DFT results

According to DFT (r2SCAN), GaAl2B2N5 (space group R3m, rhombohedral) (0% unlike-species pairs, R3m ordering) has a ΔE relative to the R3m ordered structure (25% unlike pairs) of -8.553 meV atom⁻¹.

At the Stillinger-Weber (force field) level, ordered CdS0.5Se0.5 (space group R3m, rhombohedral) (12% unlike-species pairs, R3m ordering) shows a ΔE relative to the R3m ordered structure (25% unlike pairs) of -0.002 meV atom⁻¹.

According to hybrid DFT (HSE06), ordered GaP0.5As0.5 (space group R3m, rhombohedral) (38% unlike-species pairs, R3m ordering) (remark: doubtful: it includes the strain energy of another functional's geometry) has a ΔE relative to the R3m ordered structure (25% unlike pairs) of -0.024 meV atom⁻¹.